First-principles data

Within r2SCAN, C2InZr4 (Cmcm, #63) is found to have a shear modulus μ of 93 GPa and a Young's modulus of 232 GPa.

Within r2SCAN, Sc6SbSe4 (Cmcm) is found to have a shear modulus μ of 37 GPa and a Young's modulus of 96 GPa.

Within r2SCAN+rVV10, AlMgO4Sc (R3m, #160) is found to have a shear modulus μ of 81 GPa and a Young's modulus of 211 GPa.

CaGa2Te4 (Cccm, #66) was studied in r2SCAN, where its shear modulus μ equals 16 GPa and its Young's modulus equals 40 GPa.

Within r2SCAN+U, Mn5V4O12 (C2/c) is found to have a shear modulus μ of 52 GPa and a Young's modulus of 141 GPa.

Within r2SCAN+rVV10, Zn3In2S6 (R3) is found to have a shear modulus μ of 25 GPa and a Young's modulus of 65 GPa.

Al4Cu2LaSi (Pmm2, #25) was studied in r2SCAN, where its shear modulus μ equals 60 GPa and its Young's modulus equals 149 GPa.

Co2Ga2Ge (P-3m1, #164) was studied in r2SCAN+rVV10, where its shear modulus μ equals 84 GPa and its Young's modulus equals 216 GPa.